Simulation summary

orthorhombic Cs<sub>4</sub>AuH<sub>3</sub> in Fmmm, Fmm2 order by GW (G0W0 from r2SCAN) -> calculated band gap 3.69 eV
cubic MnZnGa<sub>4</sub>O<sub>8</sub> in F-43m, -1% biaxial strain in the (111) plane by r²SCAN -> calculated band gap 1.33 eV
tetragonal Nb<sub>4</sub>Ag<sub>3</sub>Au<sub>5</sub> in I4mm by r²SCAN -> calculated band gap 0.00 eV
rhombohedral MgZn<sub>4</sub>SSe<sub>4</sub> in R3m, +1.5% biaxial strain in the (10-10) plane by mBJ -> calculated band gap 2.77 eV
cubic Mo<sub>6</sub>SnPb in Pm-3, -0.75% biaxial strain in the (001) plane by r²SCAN -> calculated band gap 0.00 eV
monoclinic Cd<sub>3</sub>Hg<sub>2</sub>ZnTe<sub>6</sub> in Cm by r²SCAN -> calculated band gap 0.58 eV
hexagonal Ba<sub>6</sub>CdBiSb in P-6 by r²SCAN -> calculated band gap 0.00 eV
In2Al3As3Sb2 in Imm2 by r²SCAN -> calculated band gap 0.76 eV